DFT results

hydroxylated β-Ga2O3(010), with 5.8 terminal OH and 5.8 bridging OH per nm², recoil ejection of H from the surface, individual trajectory of hydrogen recoiling perpendicularly outward from the very top of the slab, initial kinetic energy 5.703 eV, 1 H–O bond to the surface, 0 K, 1.37 nm² cell by r2SCAN molecular dynamics => strongest attractive force pulling the hydrogen atom back towards the surface 6.04 eV/Å, upward displacement of the H atom at maximum force 0.35 Å, polar angle of the outgoing velocity as the H comes free 17 °, lateral translational energy of H upon detachment from the surface 0.02 eV, kinetic energy in the slab upon escape of the hydrogen atom 0.10 eV, maximum atomic displacement in the slab as the H atom clears the surface 0.33 Å